When Rb4KCe3Se8 [R-3m, #166] is calculated with r2SCAN+rVV10, the N(E_F) is 0.94 per eV per atom.
When Mo2Fe5AlB2 [P4/mbm, #127] is calculated with r²SCAN, the N(E_F) is 0.41 per eV per atom.
We ran r²SCAN on EuGe [Cmcm, #63] and found that its N(E_F) is 0.76 per eV per atom.
When La8As3Se5 [R-3m, #166] is calculated with r2SCAN+rVV10, the N(E_F) is 0.36 per eV per atom.
We ran r²SCAN on La2Pd2Sn [Immm, #71] and found that its N(E_F) is 0.30 per eV per atom.
When Yb2Zn17 [R-3m, #166] is calculated with r²SCAN, the N(E_F) is 0.45 per eV per atom.
When PtRh5Te12 [C2/m, #12] is calculated with r2SCAN+rVV10, the N(E_F) is 0.45 per eV per atom.
When Sr3LaMn4O12 [Im-3m] is calculated with r2SCAN+U, the N(E_F) is 0.095 per eV per atom.
When Ag2Au4Sn3 [C2/m, #12] is calculated with r²SCAN, the N(E_F) is 0.32 per eV per atom.
When Ta2V2AuC3 [P63/mmc, #194] is calculated with r²SCAN, the N(E_F) is 0.63 per eV per atom.
We ran r²SCAN on HfZrGe [P-62m] and found that its N(E_F) is 0.43 per eV per atom.
When Ta4Rh5In [P4/mmm, #123] is calculated with r²SCAN, the N(E_F) is 0.67 per eV per atom.
When PbY5Te4 [I4/m] is calculated with r2SCAN+rVV10, the N(E_F) is 0.43 per eV per atom.
When YScNi [P21/m, #11] is calculated with r²SCAN, the N(E_F) is 1.04 per eV per atom.
When Sc6Rh2Ag [Immm, #71] is calculated with r²SCAN, the N(E_F) is 1.03 per eV per atom.
When La3GaSi3 [Imm2, #44] is calculated with r²SCAN, the N(E_F) is 0.46 per eV per atom.